Relaxed structures from a DFT study of a Si dangling bond (backed by two Si and one O) near the interface of HfO2 on Si(001)

They can include metastable forms and reference structures, such as a clean host or a free molecule. Learned potentials proposed many of the starting structures, and made any amorphous part.

A reaction's end (H6Hf39NO90Si104, net moment 1 μB), relaxed in r2SCAN:
240
Lattice="10.8885 0 0 0 10.8885 0 -0.3885 -0.5417 31.6355" pbc="T T T"
O 1.33 9.333 0.159
O 1.195 4.136 0.272
Si 7.643 8.369 0.376
Si 0.162 10.464 0.401
Si 5.369 10.705 0.427
Si 2.407 3.057 0.533
Si 7.451 3.164 0.729
Si 5.83 4.956 0.723
Si 10.87 5.174 0.651
Si 2.397 8.204 0.676
Si 1.24 1.297 1.671
Si 9.331 9.457 1.69
Si 6.547 1.322 1.841
Si 9.309 4.006 1.921
Si 3.978 4.082 1.922
Si 6.703 6.778 1.888
Si 3.936 9.484 1.867
Si 1.149 6.73 1.961
Si 8.02 -0.04 3.104
Si 10.732 2.583 3.138
Si 2.558 -0.004 3.164
Si 5.288 8.105 3.217
Si 10.635 8.132 3.193
Si 5.223 2.638 3.276
Si 2.592 5.422 3.264
Si 8.057 5.453 3.288
Si 9.363 1.28 4.532
Si 1.198 3.995 4.522
Si 1.164 9.503 4.508
Si 6.672 9.493 4.518
Si 3.881 1.293 4.618
Si 6.634 4.043 4.563
Si 3.92 6.784 4.611
Si 9.392 6.783 4.647
Si 5.296 -0.067 5.908
Si 10.707 -0.06 5.913
Si 2.532 2.672 5.943
Si 8.01 2.664 5.892
Si 5.276 5.394 5.941
Si 10.766 5.377 5.92
Si 2.526 8.147 5.905
Si 7.994 8.145 5.936
Si 1.169 1.308 7.278
Si 6.647 1.304 7.274
Si 3.909 4.031 7.301
Si 9.372 4.024 7.251
Si 1.215 6.754 7.293
Si 6.642 6.769 7.279
Si 3.916 9.475 7.262
Si 9.36 9.481 7.304
Si 2.556 -0.049 8.606
Si 5.283 2.659 8.643
Si 10.714 2.677 8.632
Si 8.02 5.396 8.599
Si 5.261 8.108 8.629
Si 10.722 8.107 8.648
Si 7.996 -0.05 8.662
Si 2.568 5.399 8.672
Si 3.891 1.296 9.991
Si 9.366 1.328 10.003
Si 1.18 4.027 10.01
Si 6.666 4.049 9.963
Si 3.949 6.749 10.03
Si 9.368 6.723 9.999
Si 1.219 9.48 9.98
Si 6.61 9.461 10.002
Si -0.131 -0.028 11.329
Si 8.026 2.724 11.342
Si 7.957 8.049 11.329
Si 5.235 -0.063 11.357
Si 2.538 2.658 11.362
Si 5.317 5.36 11.368
Si 10.731 5.388 11.393
Si 2.571 8.125 11.351
Si 6.587 1.393 12.613
Si 9.359 9.45 12.561
Si 3.923 4.003 12.702
Si 1.253 6.746 12.716
Si 1.189 1.325 12.772
Si 9.375 4.041 12.788
Si 6.66 6.681 12.785
Si 3.894 9.46 12.766
Si 7.983 -0.013 13.785
Si 10.704 8.129 13.945
Si 2.544 -0.032 14.14
Si 5.253 2.655 14.1
Si 2.653 5.388 14.091
Si 5.248 8.035 14.086
Si -0.118 2.73 14.176
Si 8.031 5.344 14.227
Si 6.687 9.52 15.132
Si 9.254 1.265 15.255
Si 9.532 6.756 15.442
Si 1.136 9.437 15.382
Si 3.943 1.269 15.54
Si 6.572 3.965 15.571
Si 1.32 4.104 15.555
Si 3.982 6.694 15.596
Si 8.143 8.321 16.448
Si 7.579 2.12 16.647
Si 2.113 7.707 16.593
Si 10.35 10.591 16.556
Si 5.476 -0.137 16.701
Si 0.499 5.983 16.773
Si 2.92 2.936 16.89
H 9.429 4.149 17.124
Si 5.159 5.171 17.109
O 9.195 9.484 17.194
O 6.581 0.962 17.276
O 7.05 7.61 17.379
O 4.038 3.996 17.556
H 8.362 5.275 17.67
N 8.892 4.447 17.934
O 4.944 9.805 17.941
O 10.602 0.436 18.007
H 2.312 8.159 17.986
H 8.235 3.681 18.11
O 2.353 2.284 18.27
O 0.329 5.712 18.358
O 5.752 5.739 18.529
Hf 5.973 7.996 19.057
Hf 9.22 10.268 19.298
O 7.692 9.037 19.421
Hf 0.997 1.411 19.477
O 3.901 7.871 19.598
O 1.661 10.298 19.554
Hf 3.662 9.994 19.718
O 10.597 2.877 19.769
O 8.085 0.948 19.864
O 4.369 1.049 19.937
Hf 10.136 4.914 19.859
O 8.616 6.239 19.908
O 6 3.058 20.023
Hf 3.983 3.169 20.25
O 10.102 8.786 20.294
O 2.498 4.55 20.499
Hf 6.842 4.976 20.508
O 5.467 9.698 20.628
O 8.534 3.839 20.709
O 10.474 0.411 20.78
Hf 6.271 0.834 20.804
O 6.518 7.141 20.764
O 2.103 1.973 21.076
O 4.819 5.07 21.089
Hf 3.311 6.611 21.147
Hf 8.397 7.885 21.188
Hf 9.197 2.065 21.38
O 0.321 5.289 21.54
Hf 0.84 9.594 21.483
O 1.501 7.662 21.59
O 2.94 10.081 21.646
O 7.569 9.98 21.904
O 7.295 1.956 22.187
O 4.095 2.861 22.265
Hf 1.625 3.83 22.272
O 4.396 7.664 22.345
O 6.892 4.952 22.538
O 9.111 6.382 22.457
O -0.232 2.834 22.567
O 5.236 0.456 22.666
Hf 3.195 0.88 22.758
O 10.137 8.755 22.825
Hf 5.665 9.111 22.779
O 3.015 5.43 22.946
Hf 0.138 6.769 22.998
O 1.052 -0.243 23.276
Hf 5.004 4.538 23.257
O 7.396 8.007 23.25
O 9.207 0.798 23.417
O 2.031 2.278 23.678
Hf 8.597 9.791 23.728
Hf 7.825 6.042 24.043
Hf 0.202 1.492 24.096
Hf 6.771 1.51 24.1
O 0.843 5.057 24.067
O 6.004 3.276 24.442
O 1.619 7.745 24.352
O 3.289 -0.24 24.504
O 5.711 6.021 24.532
O 6.66 10.382 24.481
O 4.949 8.609 24.767
O 9.927 6.679 24.857
Hf 2.597 6.008 24.955
O 3.66 4.259 25.106
O 8.534 4.449 25.226
Hf 1.651 9.592 25.275
O 0.24 2.876 25.549
O 5.099 1.364 25.588
O 8.87 9.639 25.711
O 0.722 0.416 25.808
O 7.986 1.536 25.772
Hf 10.504 4.82 25.778
O 7.636 7.079 25.858
Hf 4.782 10.301 25.903
Hf 5.654 7.276 26.117
Hf 4.37 3.013 26.429
O 3.64 6.849 26.498
O 1.398 5.668 26.556
Hf 9.404 7.79 26.581
O 0.346 8.722 26.749
Hf 7.781 3.31 26.845
O 3.051 9.503 26.796
O 5.925 4.215 26.911
O 6.219 9.218 27.064
Hf 8.002 -0.114 27.312
Hf 0.468 1.843 27.368
O 2.495 2.715 27.355
O 9.759 3.397 27.363
O 9.881 6.01 27.523
O 4.487 0.348 27.945
O 9.811 0.514 27.875
O 7.081 1.72 28.019
Hf 2.316 6.681 28.128
O 6.104 6.752 28.125
O 8.885 8.918 28.223
O 1.427 0.237 28.56
O 3.661 5.307 28.694
Hf -0.075 9.738 28.694
O 4.723 2.97 28.773
O 7.816 4.341 28.751
Hf 3.119 9.945 28.81
Hf 5.849 4.909 28.891
Hf 10.071 4.638 29.027
O 1.64 8.478 29.012
O 0.516 2.99 29.102
O 6.934 -0.42 29.199
Hf 2.492 3.637 29.167
O 1.184 5.383 29.194
Hf 6.369 8.5 29.186
Hf 5.628 1.185 29.286
O 4.387 8.473 29.262
O 7.492 7.351 30.484
O 10.206 10.238 30.526
O 4.436 -0.016 30.662
O 2.776 2.421 30.734
O 5.35 4.861 30.808
H 7.273 2.285 30.885
O 9.762 5.114 30.928
H 2.658 6.984 31.155
O 6.099 9.015 31.578

A reaction's end (H6Hf39NO90Si104, net moment 1 μB), relaxed in r2SCAN:
240
Lattice="10.8885 0 0 0 10.8885 0 -0.3885 -0.5417 31.6355" pbc="T T T"
O 1.314 9.35 0.148
O 1.193 4.156 0.251
Si 7.634 8.382 0.376
Si 0.154 10.49 0.4
Si 5.348 10.708 0.415
Si 2.404 3.079 0.532
Si 10.87 5.194 0.643
Si 7.434 3.182 0.724
Si 5.821 4.978 0.721
Si 2.379 8.223 0.679
Si 1.233 1.321 1.671
Si 9.316 9.483 1.684
Si 6.525 1.336 1.826
Si 9.3 4.028 1.909
Si 3.966 4.111 1.922
Si 6.689 6.799 1.889
Si 3.918 9.502 1.869
Si 1.133 6.75 1.965
Si 8.002 -0.017 3.101
Si 10.719 2.607 3.136
Si 2.544 0.02 3.168
Si 5.274 8.128 3.221
Si 10.618 8.155 3.193
Si 5.208 2.659 3.272
Si 2.578 5.445 3.269
Si 8.046 5.472 3.284
Si 9.346 1.306 4.53
Si 1.181 4.018 4.526
Si 1.147 9.527 4.511
Si 6.656 9.519 4.522
Si 3.866 1.319 4.622
Si 6.62 4.065 4.562
Si 3.904 6.809 4.618
Si 9.374 6.807 4.648
Si 5.281 -0.04 5.913
Si 10.688 -0.034 5.915
Si 2.515 2.697 5.948
Si 7.995 2.691 5.895
Si 5.261 5.418 5.944
Si 10.748 5.402 5.923
Si 2.508 8.172 5.912
Si 7.977 8.171 5.939
Si 1.15 1.332 7.285
Si 6.632 1.334 7.279
Si 3.891 4.059 7.306
Si 9.354 4.052 7.258
Si 1.193 6.778 7.3
Si 6.623 6.798 7.285
Si 3.898 9.503 7.268
Si 9.342 9.508 7.309
Si 2.536 -0.024 8.613
Si 5.266 2.689 8.647
Si 10.694 2.703 8.638
Si 8.003 5.43 8.604
Si 5.242 8.137 8.636
Si 7.978 -0.021 8.666
Si 2.546 5.424 8.678
Si 10.701 8.133 8.654
Si 3.874 1.325 9.993
Si 9.348 1.353 10.01
Si 1.159 4.051 10.019
Si 6.646 4.086 9.966
Si 3.92 6.782 10.033
Si 9.343 6.759 10.012
Si 1.2 9.502 9.987
Si 6.587 9.499 10.009
Si 10.74 -0.009 11.328
Si 8.004 2.756 11.332
Si 7.932 8.093 11.335
Si 5.211 -0.029 11.363
Si 2.517 2.676 11.361
Si 5.289 5.397 11.362
Si 10.715 5.424 11.392
Si 2.55 8.15 11.363
Si 6.562 1.437 12.608
Si 9.343 9.481 12.574
Si 3.896 4.036 12.69
Si 1.236 6.767 12.732
Si 1.185 1.323 12.772
Si 9.356 4.073 12.773
Si 6.61 6.737 12.778
Si 3.873 9.492 12.778
Si 7.962 0.033 13.757
Si 10.68 8.147 13.936
Si -0.115 2.748 14.128
Si 5.213 2.689 14.07
Si 2.632 5.407 14.078
Si 5.206 8.079 14.115
Si 2.523 -0.03 14.171
Si 7.986 5.395 14.163
Si 6.673 9.585 15.124
Si 9.263 1.303 15.211
Si 9.467 6.772 15.397
Si 1.104 9.421 15.411
Si 3.943 1.302 15.543
Si 1.31 4.092 15.521
Si 6.501 4.075 15.499
Si 3.901 6.727 15.615
Si 8.136 8.371 16.401
Si 10.343 -0.253 16.517
Si 7.575 2.261 16.482
Si 1.962 7.615 16.635
Si 5.535 -0.029 16.699
Si 0.321 5.862 16.706
Si 2.927 2.968 16.881
Si 5.114 5.249 17.086
O 6.636 1.12 17.227
O 9.195 9.525 17.183
O 7.043 7.699 17.364
O 4.031 4.042 17.566
H 8.475 4.054 17.759
O 10.603 0.49 17.984
N 8.247 3.086 17.988
H 2.18 8.066 18.03
O 5.034 9.918 17.983
O -0.094 5.372 18.207
O 2.419 2.302 18.297
H 9.071 2.673 18.443
O 5.703 5.85 18.505
H 7.464 3.069 18.691
Hf 5.978 8.023 19.017
Hf 9.268 10.259 19.257
O 7.708 9.075 19.435
Hf 1.026 1.431 19.456
O 1.693 10.334 19.525
O 3.896 7.917 19.587
O 10.552 2.863 19.737
Hf 3.69 10.025 19.695
O 6.061 3.251 19.787
O 8.614 6.205 19.839
O 8.132 0.953 19.855
O 4.487 1.067 20.002
Hf 10.148 4.912 20.02
Hf 4.075 3.202 20.177
O 10.138 8.775 20.263
O 2.552 4.542 20.46
Hf 6.859 5.047 20.485
O 8.548 3.84 20.733
O 6.551 7.176 20.747
O 5.459 9.645 20.67
O 10.5 0.406 20.769
Hf 6.356 0.651 20.843
O 2.117 1.964 21.069
O 4.853 5.101 21.087
Hf 3.335 6.622 21.124
Hf 8.427 7.896 21.158
Hf 9.221 2.032 21.41
O 0.441 5.317 21.545
Hf 0.869 9.618 21.468
O 1.534 7.685 21.578
O 2.956 10.097 21.623
O 7.584 9.992 21.896
O 7.289 1.931 22.156
O 4.13 2.888 22.218
Hf 1.73 3.814 22.266
O 9.175 6.37 22.391
O 4.413 7.642 22.354
O -0.173 2.848 22.533
O 6.929 4.977 22.524
O 5.267 0.422 22.691
Hf 3.242 0.885 22.729
O 10.163 8.768 22.805
Hf 5.682 9.068 22.814
O 3.052 5.433 22.933
Hf 0.192 6.798 23.004
Hf 5.045 4.559 23.244
O 7.455 8.01 23.226
O 1.078 -0.23 23.262
O 9.246 0.816 23.383
O 2.091 2.281 23.678
Hf 8.631 9.802 23.733
Hf 7.876 6.048 24.027
Hf 0.251 1.512 24.083
Hf 6.781 1.51 24.097
O 0.882 5.072 24.064
O 1.655 7.757 24.341
O 6.037 3.282 24.413
O 3.32 -0.239 24.487
O 5.767 6.031 24.525
O 6.71 10.373 24.484
O 9.955 6.694 24.83
O 4.979 8.61 24.77
Hf 2.635 6.016 24.957
O 3.702 4.273 25.102
O 8.572 4.461 25.212
Hf 1.679 9.606 25.274
O 0.282 2.892 25.534
O 5.126 1.371 25.581
O 8.923 9.656 25.697
O 0.751 0.434 25.791
O 8.013 1.544 25.752
Hf 10.545 4.834 25.77
O 7.68 7.103 25.834
Hf 4.796 10.308 25.911
Hf 5.702 7.277 26.125
Hf 4.397 3.021 26.433
O 3.681 6.864 26.489
O 1.435 5.694 26.554
Hf 9.446 7.802 26.58
O 0.38 8.733 26.734
Hf 7.817 3.314 26.839
O 3.07 9.524 26.792
O 5.961 4.217 26.901
O 6.242 9.218 27.058
Hf 8.03 -0.111 27.308
O 9.797 3.411 27.346
Hf 0.498 1.856 27.362
O 2.526 2.727 27.351
O 9.912 6.021 27.507
O 4.518 0.351 27.941
O 9.835 0.53 27.861
O 7.108 1.718 28.004
Hf 2.375 6.709 28.136
O 6.151 6.751 28.12
O 8.921 8.933 28.208
O 1.452 0.255 28.549
O 7.852 4.338 28.739
O 3.704 5.309 28.674
Hf -0.051 9.756 28.703
O 4.759 2.971 28.765
Hf 3.141 9.967 28.828
Hf 5.886 4.907 28.893
Hf 10.111 4.653 29.021
O 1.654 8.503 29.01
O 0.546 3.007 29.09
O 6.955 -0.424 29.191
Hf 2.521 3.652 29.168
O 1.225 5.403 29.182
O 4.368 8.431 29.205
Hf 6.36 8.502 29.194
Hf 5.664 1.189 29.288
O 7.49 7.363 30.48
O 10.215 10.272 30.516
O 4.42 -0.044 30.62
O 2.788 2.44 30.734
O 5.365 4.876 30.798
H 7.238 2.307 30.87
O 9.781 5.141 30.907
H 2.643 7.005 31.156
O 6.074 9.015 31.549

A reaction's end (H6Hf39NO90Si104, net moment 1 μB), relaxed in r2SCAN:
240
Lattice="10.8885 0 0 0 10.8885 0 -0.3885 -0.5417 31.6355" pbc="T T T"
O 1.316 9.316 0.153
O 1.199 4.125 0.252
Si 7.643 8.352 0.372
Si 0.157 10.455 0.404
Si 5.362 10.687 0.416
Si 2.408 3.043 0.521
Si 10.875 5.161 0.644
Si 7.443 3.152 0.716
Si 5.822 4.944 0.726
Si 2.389 8.188 0.664
Si 1.242 1.284 1.662
Si 9.325 9.444 1.683
Si 6.543 1.304 1.821
Si 9.309 3.988 1.901
Si 3.972 4.066 1.916
Si 6.701 6.765 1.883
Si 3.931 9.465 1.852
Si 1.148 6.714 1.954
Si 10.729 2.567 3.124
Si 8.013 10.833 3.092
Si 2.557 -0.02 3.151
Si 5.283 8.091 3.206
Si 10.63 8.114 3.18
Si 5.22 2.616 3.259
Si 2.587 5.405 3.255
Si 8.059 5.434 3.271
Si 9.359 1.264 4.515
Si 1.192 3.978 4.51
Si 6.634 4.02 4.536
Si 1.161 9.485 4.489
Si 6.666 9.479 4.507
Si 3.88 1.274 4.604
Si 3.916 6.766 4.597
Si 9.388 6.764 4.632
Si 5.292 -0.083 5.897
Si 10.703 -0.079 5.891
Si 8.006 2.648 5.872
Si 2.528 2.653 5.925
Si 5.276 5.368 5.909
Si 10.76 5.359 5.906
Si 2.52 8.129 5.888
Si 7.989 8.126 5.918
Si 9.364 4.007 7.234
Si 6.634 6.74 7.248
Si 3.907 9.457 7.243
Si 1.164 1.285 7.255
Si 6.647 1.29 7.256
Si 3.912 4.013 7.273
Si 1.208 6.736 7.276
Si 9.358 9.462 7.282
Si 2.546 -0.07 8.588
Si 7.995 -0.069 8.637
Si 5.281 2.644 8.622
Si 10.706 2.654 8.605
Si 2.571 5.379 8.64
Si 8.012 5.382 8.58
Si 5.25 8.074 8.593
Si 10.717 8.09 8.631
Si 6.659 4.037 9.944
Si 6.606 9.421 9.949
Si 3.892 1.272 9.961
Si 9.366 1.304 9.982
Si 1.188 4 9.964
Si 3.931 6.738 10.008
Si 9.359 6.711 9.979
Si 1.212 9.46 9.969
Si -0.136 -0.052 11.321
Si 5.229 -0.121 11.297
Si 2.531 2.63 11.324
Si 8.021 2.702 11.309
Si -0.139 5.369 11.334
Si 5.302 5.357 11.34
Si 7.948 8.046 11.307
Si 2.56 8.109 11.35
Si 6.574 1.333 12.532
Si 9.338 9.445 12.561
Si 3.892 4 12.651
Si 9.405 4.024 12.715
Si 1.226 6.729 12.702
Si 1.207 1.291 12.754
Si 6.627 6.7 12.755
Si 3.891 9.449 12.761
Si 7.97 -0.009 13.787
Si 10.664 8.105 13.948
Si 5.202 2.574 13.957
Si -0.105 2.7 14.123
Si 2.625 5.369 14.063
Si 8.053 5.353 14.09
Si 5.235 8.05 14.112
Si 2.551 -0.057 14.166
Si 9.286 1.262 15.232
Si 6.763 3.73 15.175
Si 6.68 9.544 15.164
Si 9.443 6.73 15.427
Si 1.116 9.395 15.394
Si 3.971 1.29 15.541
Si 1.305 4.062 15.511
Si 3.876 6.726 15.576
H 6.197 4.878 16.532
Si 8.112 8.324 16.483
Si 10.359 10.59 16.538
Si 7.722 2.255 16.637
Si 1.975 7.611 16.616
Si 5.564 -0.022 16.736
Si 0.344 5.854 16.707
Si 2.94 2.969 16.876
O 6.684 1.091 17.243
O 9.204 9.484 17.207
Si 4.97 5.418 17.269
O 4.018 4.074 17.542
O 7.009 7.684 17.456
N 8.385 3.165 17.933
O 10.613 0.471 17.988
H 2.214 8.038 18.014
O 5.021 9.947 18.016
O 2.4 2.275 18.258
H 9.214 2.741 18.335
O 0.052 5.472 18.252
H 7.679 3.166 18.674
O 5.449 6.01 18.704
Hf 5.94 8.085 19.121
Hf 9.267 10.285 19.28
Hf 1.028 1.449 19.476
O 7.7 9.116 19.479
O 1.676 10.344 19.54
O 3.832 7.996 19.649
Hf 3.663 10.077 19.729
O 10.587 2.882 19.804
O 6.02 3.364 19.795
O 8.126 0.952 19.914
Hf 10.096 4.912 19.949
O 8.582 6.244 19.867
O 4.511 1.097 20.048
Hf 4.097 3.226 20.278
O 10.136 8.793 20.268
O 2.56 4.564 20.494
Hf 6.853 5.074 20.554
O 5.433 9.65 20.705
O 10.502 0.423 20.788
O 8.529 3.858 20.777
O 6.538 7.229 20.848
Hf 6.364 0.626 20.89
O 2.134 1.989 21.081
O 4.846 5.127 21.205
Hf 3.315 6.634 21.152
Hf 8.436 7.924 21.198
Hf 9.199 2.062 21.426
O 0.363 5.31 21.512
Hf 0.848 9.622 21.491
O 1.506 7.682 21.606
O 2.923 10.132 21.651
O 7.56 9.985 21.94
O 7.259 1.944 22.185
O 4.174 2.864 22.288
Hf 1.661 3.833 22.263
O 9.132 6.378 22.426
O 4.359 7.663 22.404
O -0.203 2.854 22.574
O 6.923 4.952 22.588
O 5.259 0.396 22.738
Hf 3.24 0.898 22.769
O 10.12 8.764 22.797
Hf 5.672 9.046 22.847
O 3.006 5.43 22.958
Hf 0.152 6.789 23.005
O 1.035 -0.252 23.304
Hf 5.023 4.56 23.305
O 7.447 8.024 23.3
O 9.223 0.822 23.401
O 2.062 2.291 23.677
Hf 8.614 9.812 23.772
Hf 0.23 1.508 24.101
Hf 6.756 1.518 24.123
O 0.838 5.072 24.062
Hf 7.854 6.058 24.06
O 1.614 7.759 24.36
O 3.288 -0.235 24.517
O 6.037 3.297 24.501
O 5.738 6.053 24.55
O 6.707 10.389 24.544
O 4.963 8.621 24.799
O 9.93 6.7 24.852
Hf 2.6 6.026 24.963
O 3.678 4.284 25.123
O 8.556 4.464 25.233
Hf 1.654 9.604 25.293
O 5.087 1.375 25.587
O 0.269 2.891 25.554
O 8.925 9.652 25.727
O 0.725 0.43 25.818
O 8.006 1.549 25.769
Hf 10.521 4.827 25.781
O 7.654 7.087 25.887
Hf 4.778 10.315 25.932
Hf 5.674 7.283 26.155
Hf 4.387 3.033 26.447
O 3.65 6.866 26.501
O 1.408 5.685 26.56
Hf 9.423 7.791 26.605
Hf 7.787 3.321 26.839
O 0.366 8.72 26.77
O 3.055 9.519 26.813
O 5.937 4.244 26.927
O 6.227 9.224 27.084
Hf 8.009 -0.105 27.316
Hf 0.476 1.852 27.378
O 2.508 2.73 27.362
O 9.767 3.399 27.361
O 9.895 6.011 27.525
O 9.814 0.527 27.885
O 4.496 0.356 27.956
O 7.074 1.724 28.003
Hf 2.335 6.7 28.141
O 6.12 6.76 28.147
O 8.893 8.928 28.231
O 1.433 0.25 28.567
O 3.676 5.317 28.692
Hf -0.066 9.751 28.706
O 4.738 2.98 28.774
O 7.831 4.34 28.756
Hf 3.127 9.959 28.838
Hf 5.868 4.916 28.909
Hf 10.082 4.64 29.03
O 1.648 8.495 29.031
O 0.527 3.002 29.105
O 6.946 -0.406 29.209
Hf 2.504 3.65 29.173
O 1.197 5.395 29.193
O 4.382 8.461 29.244
Hf 6.37 8.513 29.206
Hf 5.641 1.196 29.297
O 7.497 7.338 30.479
O 10.205 10.245 30.53
O 4.424 -0.038 30.646
O 2.785 2.412 30.723
O 5.338 4.858 30.813
H 7.252 2.282 30.865
O 9.767 5.116 30.925
H 2.646 6.973 31.138
O 6.094 8.998 31.555

A reaction's end (H6Hf39NO90Si104, net moment 1 μB), relaxed in HSE06:
240
Lattice="10.8885 0 0 0 10.8885 0 -0.3885 -0.5417 31.6355" pbc="T T T"
O 1.312 9.342 0.181
O 1.179 4.133 0.289
Si 7.627 8.379 0.401
Si 0.153 10.481 0.415
Si 5.348 10.7 0.437
Si 2.397 3.068 0.557
Si 5.819 4.964 0.746
Si 10.863 5.18 0.661
Si 2.373 8.216 0.714
Si 7.427 3.172 0.77
Si 1.225 1.31 1.693
Si 9.312 9.478 1.702
Si 6.516 1.324 1.858
Si 9.294 4.023 1.934
Si 3.96 4.1 1.942
Si 6.68 6.792 1.907
Si 3.913 9.498 1.893
Si 1.123 6.737 1.986
Si 7.997 -0.028 3.122
Si 2.537 0.012 3.188
Si 10.712 2.597 3.154
Si 5.266 8.118 3.239
Si 10.607 8.145 3.209
Si 5.197 2.647 3.292
Si 2.571 5.434 3.286
Si 8.037 5.466 3.301
Si 9.338 1.298 4.546
Si 1.174 4.007 4.54
Si 1.139 9.515 4.523
Si 6.649 9.508 4.536
Si 3.856 1.309 4.641
Si 6.61 4.056 4.573
Si 3.895 6.799 4.631
Si 9.363 6.798 4.664
Si 5.272 -0.052 5.924
Si 10.68 -0.046 5.925
Si 7.984 2.681 5.904
Si 10.739 5.391 5.932
Si 2.498 8.161 5.922
Si 2.504 2.686 5.962
Si 5.252 5.406 5.953
Si 7.967 8.16 5.952
Si 1.14 1.32 7.293
Si 6.622 1.323 7.286
Si 3.882 4.048 7.314
Si 9.344 4.041 7.263
Si 1.183 6.766 7.307
Si 6.612 6.786 7.292
Si 3.888 9.491 7.274
Si 9.332 9.498 7.318
Si 2.526 -0.037 8.616
Si 10.682 2.69 8.641
Si 7.993 5.417 8.607
Si 5.23 8.125 8.64
Si 7.967 -0.032 8.67
Si 5.256 2.676 8.65
Si 2.535 5.412 8.682
Si 10.691 8.12 8.657
Si 3.864 1.311 9.992
Si 9.336 1.34 10.011
Si 1.146 4.038 10.018
Si 6.635 4.073 9.965
Si 9.331 6.747 10.011
Si 3.909 6.769 10.033
Si 1.189 9.489 9.987
Si 6.575 9.487 10.008
Si 10.726 -0.024 11.324
Si 7.992 2.744 11.329
Si 7.919 8.08 11.33
Si 5.2 -0.042 11.361
Si 2.504 2.659 11.354
Si 5.277 5.382 11.356
Si 10.702 5.41 11.387
Si 2.537 8.137 11.358
Si 6.551 1.425 12.602
Si 9.328 9.468 12.567
Si 3.883 4.018 12.676
Si 1.223 6.752 12.72
Si 1.171 1.308 12.764
Si 9.343 4.059 12.766
Si 6.598 6.724 12.768
Si 3.86 9.479 12.769
Si 7.949 0.02 13.748
Si 10.666 8.131 13.919
Si -0.13 2.732 14.114
Si 5.201 2.676 14.055
Si 2.615 5.388 14.053
Si 5.193 8.064 14.099
Si 2.51 -0.045 14.157
Si 7.972 5.383 14.15
Si 6.657 9.57 15.112
Si 9.251 1.287 15.2
Si 9.454 6.76 15.378
Si 1.088 9.403 15.391
Si 3.932 1.287 15.521
Si 1.296 4.078 15.495
Si 6.482 4.068 15.481
Si 3.881 6.705 15.579
Si 8.127 8.362 16.387
Si 10.331 -0.273 16.506
Si 7.554 2.248 16.459
Si 1.948 7.591 16.601
Si 5.519 -0.043 16.685
Si 0.306 5.842 16.682
Si 2.912 2.953 16.853
Si 5.085 5.239 17.061
O 6.618 1.107 17.2
O 9.184 9.511 17.172
O 7.043 7.701 17.36
O 4.01 4.029 17.53
H 8.461 4.024 17.739
O 10.601 0.458 17.976
N 8.217 3.063 17.973
H 2.186 8.033 17.995
O 5.023 9.916 17.978
O -0.112 5.351 18.181
O 2.391 2.274 18.254
H 9.028 2.637 18.432
O 5.664 5.857 18.471
H 7.428 3.062 18.668
Hf 5.974 8.002 19.011
Hf 9.269 10.234 19.251
Hf 1.03 1.413 19.442
O 7.712 9.05 19.445
O 1.7 10.323 19.524
O 3.891 7.913 19.59
O 10.548 2.837 19.73
Hf 3.697 10.016 19.7
O 6.06 3.268 19.773
O 8.133 0.921 19.866
O 8.623 6.179 19.855
O 4.505 1.057 20.024
Hf 10.153 4.883 20.001
Hf 4.09 3.196 20.204
O 10.135 8.761 20.269
O 2.565 4.537 20.469
Hf 6.87 5.028 20.509
O 8.557 3.818 20.734
O 6.555 7.147 20.733
O 5.46 9.622 20.674
O 10.507 0.388 20.757
Hf 6.365 0.609 20.863
O 2.129 1.964 21.052
O 4.861 5.086 21.106
Hf 3.34 6.61 21.129
Hf 8.424 7.875 21.157
Hf 9.225 2.01 21.405
O 0.432 5.295 21.538
Hf 0.868 9.601 21.465
O 1.532 7.666 21.582
O 2.951 10.086 21.621
O 7.576 9.966 21.91
O 7.297 1.898 22.169
O 4.133 2.875 22.23
Hf 1.727 3.801 22.263
O 9.172 6.36 22.405
O 4.417 7.625 22.361
O -0.168 2.824 22.528
O 6.933 4.949 22.542
O 5.264 0.397 22.701
Hf 3.238 0.867 22.728
O 10.166 8.753 22.808
Hf 5.68 9.048 22.831
O 3.05 5.422 22.937
Hf 0.188 6.781 23.004
O 7.454 7.99 23.229
O 1.089 -0.243 23.26
Hf 5.041 4.55 23.258
O 9.264 0.786 23.382
O 2.09 2.265 23.666
Hf 8.63 9.781 23.737
Hf 7.88 6.031 24.04
Hf 0.255 1.495 24.079
Hf 6.765 1.49 24.11
O 0.882 5.061 24.066
O 1.647 7.742 24.346
O 6.004 3.255 24.43
O 3.326 -0.262 24.49
O 5.78 6.012 24.537
O 6.713 10.355 24.485
O 9.954 6.669 24.838
O 4.988 8.586 24.785
Hf 2.627 6.006 24.959
O 3.703 4.272 25.103
O 8.575 4.44 25.229
Hf 1.682 9.592 25.274
O 0.282 2.872 25.535
O 5.126 1.343 25.602
O 8.92 9.63 25.701
O 0.759 0.421 25.786
O 8.002 1.524 25.758
Hf 10.548 4.814 25.776
O 7.686 7.083 25.844
Hf 4.796 10.281 25.921
Hf 5.711 7.253 26.142
Hf 4.408 3.013 26.422
O 3.682 6.844 26.493
O 1.439 5.68 26.558
Hf 9.456 7.782 26.583
O 0.379 8.727 26.735
O 3.071 9.511 26.794
Hf 7.831 3.29 26.86
O 5.972 4.185 26.919
O 6.24 9.185 27.068
Hf 8.044 -0.136 27.317
Hf 0.512 1.836 27.361
O 2.542 2.707 27.353
O 9.812 3.397 27.353
O 9.924 6 27.514
O 9.85 0.509 27.861
O 4.533 0.311 27.956
O 7.131 1.689 28.024
Hf 2.385 6.679 28.141
O 6.151 6.724 28.138
O 8.939 8.919 28.209
O 1.46 0.231 28.551
O 7.86 4.313 28.747
O 3.715 5.277 28.679
Hf -0.042 9.739 28.708
O 4.769 2.938 28.778
Hf 3.144 9.942 28.828
Hf 5.889 4.873 28.911
Hf 10.128 4.633 29.029
O 1.661 8.476 29.003
O 0.562 2.987 29.085
O 6.963 -0.455 29.192
Hf 2.533 3.624 29.175
O 1.243 5.373 29.187
O 4.367 8.412 29.218
Hf 6.354 8.478 29.206
Hf 5.678 1.156 29.293
O 7.481 7.362 30.508
O 10.232 10.254 30.527
O 4.436 -0.055 30.637
O 2.775 2.435 30.761
O 5.376 4.837 30.817
H 7.235 2.294 30.917
O 9.795 5.115 30.915
H 2.636 7 31.193
O 6.071 9.008 31.579
